First-principles data

Rb3 S6 U1 Y2 (space group C2/m) was studied in r2SCAN+rVV10, where its electron effective mass m* equals 0.46 mₑ.